Computed values

ordered W0.75Mo0.25S0.25Se1.75 (No. 156), Bi at the W position (Bi_W) (site 3 of 3), 1 in 9 | r²SCAN+rVV10 | calculated gap between filled and empty levels: 0.000 eV
ScAlO3 (scandium orthoaluminate) (No. 155), neutral O-site vacancy (V_O) (next to 2 Al), 40-atom cell, from the pure elements | SevenNet-l3i5 (machine-learned potential) | formation energy: 7.8 eV